Simulation summary

[PET-OMat-S (machine-learned potential)] W2Ta3C5 (#12): atomic volume = 11.0 Å3/atom
[LDA] Si3C (#156): near-Fermi-level density of states (DOS, window half-width ≈ 0.2 eV) = 0.249 states/eV per atom, average electron speed at the Fermi level = 5.607 10⁵ m/s
[GFN1-xTB (tight binding)] TiSSe, freestanding sheet, biaxial strain ε∥ = +1%: wavenumber of the lowest-lying optical phonon at the Brillouin zone centre (negative if imaginary) = 157.5 cm-1
[PBE] Hf3Zr3N4O6 (Cm), +2% uniaxial strain along [010]: atomic volume = 14.4 Å3/atom